junction between InGaSb (In content 31.25%) and AlSb, (001) orientation, at the in-plane lattice constant of GaSb; HSE06 + SOC; electron barrier from the first layer into the second: 0.557 eV; hole barrier from the first layer into the second: 0.548 eV; calculated first layer's gap: 0.351 eV; calculated second layer's gap: 1.456 eV
junction between GaAs0.125P0.5625Sb0.3125 and Ge, (110) orientation, at the in-plane lattice constant of GaAs; HSE06 + SOC (remark: this method failed a lab check: barrier for electrons); electron barrier from the first layer into the second: -0.330 eV
junction between HgCdTe (Hg content 62.5%) and CdTe, (110) orientation, at the in-plane lattice constant of CdTe; HSE06 + SOC; electron barrier from the first layer into the second: 0.747 eV; hole barrier from the first layer into the second: 0.309 eV; calculated first layer's gap: 0.210 eV; calculated second layer's gap: 1.266 eV
junction between β-(Al0.125Ga0.875)2O3 and β-Al0.25In0.5Ga1.25O3, (010) orientation, at the in-plane lattice constant of β-Ga2O3; a dielectric-dependent hybrid + SOC; electron barrier from the first layer into the second: -0.536 eV; calculated first layer's gap: 5.240 eV; calculated second layer's gap: 4.582 eV
junction between HgCdS (Hg content 62.5%) and CdSTe (Te content 6.25%), (001) orientation, at the in-plane lattice constant of InP; HSE06 + SOC; electron barrier from the first layer into the second: 0.728 eV; hole barrier from the first layer into the second: 0.136 eV; calculated first layer's gap: 0.926 eV; calculated second layer's gap: 1.790 eV
junction between In0.9375Al0.0625As0.875Sb0.125 and GaSb, (001) orientation, at the in-plane lattice constant of GaSb; HSE06 + SOC; electron barrier from the first layer into the second: 0.792 eV; hole barrier from the first layer into the second: -0.452 eV; calculated first layer's gap: 0.250 eV; calculated second layer's gap: 0.589 eV
junction between AlGaSb (Al content 62.5%) and AlSb, (110) orientation, at the in-plane lattice constant of AlSb; HSE06 + SOC; electron barrier from the first layer into the second: 0.092 eV; hole barrier from the first layer into the second: 0.189 eV; calculated first layer's gap: 1.262 eV; calculated second layer's gap: 1.543 eV
junction between InAs and HgCdSe (Hg content 6.25%), (110) orientation, at the in-plane lattice constant of GaSb; HSE06 + SOC (remark: this method failed a lab check: barrier for electrons); electron barrier from the first layer into the second: 0.263 eV
junction between Al0.25Ga0.75As0.0625Sb0.9375 and In0.3125Ga0.6875As0.0625Sb0.9375, (001) orientation, at the in-plane lattice constant of AlSb; HSE06 + SOC; electron barrier from the first layer into the second: -0.281 eV; hole barrier from the first layer into the second: -0.143 eV; calculated first layer's gap: 0.710 eV; calculated second layer's gap: 0.287 eV
junction between AlGaSb (Al content 56.25%) and Zn0.1875Cd0.8125Se0.75Te0.25, (110) orientation, at the in-plane lattice constant of GaSb; HSE06 + SOC (remark: this method failed a lab check: barrier for electrons); electron barrier from the first layer into the second: -0.947 eV
GaAs0.375P0.625/GaP on GaAs0.25P0.75(001); HSE06 + SOC; electron barrier from the first layer into the second: -0.145 eV; hole barrier from the first layer into the second: 0.216 eV; calculated first layer's gap: 2.004 eV; calculated second layer's gap: 2.075 eV
junction between SiGe (Ge content 68.75%) and SiGe (Ge content 87.5%), (110) orientation, at the in-plane lattice constant of Ge; HSE06 + SOC; electron barrier from the first layer into the second: -0.005 eV; hole barrier from the first layer into the second: -0.121 eV; calculated first layer's gap: 0.893 eV; calculated second layer's gap: 0.767 eV
In0.875Ga0.125As/In0.8125Al0.1875P on InP(110); HSE06 + SOC; electron barrier from the first layer into the second: 0.561 eV; hole barrier from the first layer into the second: 0.643 eV; calculated first layer's gap: 0.410 eV; calculated second layer's gap: 1.614 eV
GaSb/GaAs0.25Sb0.75 on GaSb(001); HSE06 + SOC; electron barrier from the first layer into the second: -0.292 eV; hole barrier from the first layer into the second: 0.028 eV; calculated first layer's gap: 0.589 eV; calculated second layer's gap: 0.325 eV
junction between InAsP (P content 62.5%) and In0.75Ga0.25As0.8125P0.1875, (001) orientation, at the in-plane lattice constant of InP; HSE06 + SOC; electron barrier from the first layer into the second: -0.157 eV; hole barrier from the first layer into the second: -0.169 eV; calculated first layer's gap: 0.956 eV; calculated second layer's gap: 0.630 eV
junction between InAs and ZnMgTe (Zn content 87.5%), (110) orientation, at the in-plane lattice constant of InAs; HSE06 + SOC (remark: this method failed a lab check: barrier for electrons); electron barrier from the first layer into the second: 1.558 eV
junction between Al0.875Ga0.125As0.9375P0.0625 and GaAs, (001) orientation, at the in-plane lattice constant of GaAs; HSE06 + SOC; electron barrier from the first layer into the second: -0.132 eV; hole barrier from the first layer into the second: -0.546 eV; calculated first layer's gap: 1.982 eV; calculated second layer's gap: 1.304 eV
junction between In0.0625Al0.125Ga0.8125N and In0.125Al0.5Ga0.375N, (0001) orientation, at the in-plane lattice constant of GaN; HSE06 + SOC; electron barrier from the first layer into the second: 0.218 eV; calculated first layer's gap: 3.163 eV; calculated second layer's gap: 3.509 eV
junction between CdMgSe (Cd content 12.5%) and InP, (110) orientation, at the in-plane lattice constant of InP; HSE06 + SOC (remark: this method failed a lab check: barrier for electrons); electron barrier from the first layer into the second: -0.597 eV
junction between GaSb and InPSb (Sb content 25%), (001) orientation, at the in-plane lattice constant of GaSb; HSE06 + SOC; electron barrier from the first layer into the second: -0.474 eV; hole barrier from the first layer into the second: 0.506 eV; calculated first layer's gap: 0.589 eV; calculated second layer's gap: 0.622 eV
junction between In0.625Al0.0625Ga0.3125As and In0.9375Al0.0625As0.75P0.25, (110) orientation, at the in-plane lattice constant of InP; HSE06 + SOC; electron barrier from the first layer into the second: 0.074 eV; hole barrier from the first layer into the second: 0.009 eV; calculated first layer's gap: 0.648 eV; calculated second layer's gap: 0.731 eV
junction between In0.8125Ga0.1875As0.6875Sb0.3125 and In0.75Al0.25P0.75Sb0.25, (001) orientation, at the in-plane lattice constant of In0.6875Al0.3125As; HSE06 + SOC; electron barrier from the first layer into the second: 0.565 eV; hole barrier from the first layer into the second: 0.513 eV; calculated first layer's gap: 0.108 eV; calculated second layer's gap: 1.186 eV
junction between AlGaAs (Al content 62.5%) and GaAs, (001) orientation, at the in-plane lattice constant of Al0.625Ga0.375As; HSE06 + SOC; electron barrier from the first layer into the second: -0.313 eV; hole barrier from the first layer into the second: -0.373 eV; calculated first layer's gap: 1.969 eV; calculated second layer's gap: 1.283 eV
junction between In0.3125Ga0.6875As0.4375P0.125Sb0.4375 and Hg0.375Mg0.625Se0.8125Te0.1875, (110) orientation, at the in-plane lattice constant of InAs; HSE06 + SOC (remark: this method failed a lab check: barrier for electrons); electron barrier from the first layer into the second: 0.194 eV
junction between GaAs and In0.25Al0.75As0.3125P0.6875, (110) orientation, at the in-plane lattice constant of GaAs; HSE06 + SOC; electron barrier from the first layer into the second: 0.072 eV; hole barrier from the first layer into the second: 0.694 eV; calculated first layer's gap: 1.304 eV; calculated second layer's gap: 2.070 eV
In0.5625Al0.4375As/Al0.375Ga0.625As0.5625Sb0.4375 on InP(001); HSE06 + SOC; electron barrier from the first layer into the second: 0.357 eV; hole barrier from the first layer into the second: -0.434 eV; calculated first layer's gap: 1.293 eV; calculated second layer's gap: 1.216 eV
InAs0.9375P0.0625/In0.875Ga0.125As0.5P0.5 on GaSb(001); HSE06 + SOC; electron barrier from the first layer into the second: 0.198 eV; hole barrier from the first layer into the second: 0.041 eV; calculated first layer's gap: 0.303 eV; calculated second layer's gap: 0.542 eV
junction between Ge and InGaAs (In content 31.25%), (110) orientation, at the in-plane lattice constant of Ge; HSE06 + SOC (remark: this method failed a lab check: barrier for electrons); electron barrier from the first layer into the second: -0.206 eV
junction between In0.375Al0.1875Ga0.4375As0.5625Sb0.4375 and AlAsSb (Sb content 75%), (110) orientation, at the in-plane lattice constant of InP; HSE06 + SOC; electron barrier from the first layer into the second: 0.190 eV; hole barrier from the first layer into the second: 0.130 eV; calculated first layer's gap: 0.717 eV; calculated second layer's gap: 1.037 eV
junction between β-Al1.5In0.25Ga0.25O3 and β-(Al0.375Ga0.625)2O3, (−201) orientation, at the in-plane lattice constant of β-(Al0.375Ga0.625)2O3; a dielectric-dependent hybrid + SOC; electron barrier from the first layer into the second: -0.410 eV; calculated first layer's gap: 6.365 eV; calculated second layer's gap: 5.946 eV
SrTiO3/LaAl0.75Sc0.25O3 on LaAl0.75Sc0.25O3(001); a dielectric-dependent hybrid + SOC (remark: this method failed a lab check: barrier for electrons); electron barrier from the first layer into the second: 2.164 eV
junction between AlGaN (Al content 12.5%) and InGaN (In content 6.25%), (0001) orientation, at the in-plane lattice constant of GaN; HSE06 + SOC; electron barrier from the first layer into the second: -0.316 eV; calculated first layer's gap: 3.466 eV; calculated second layer's gap: 2.962 eV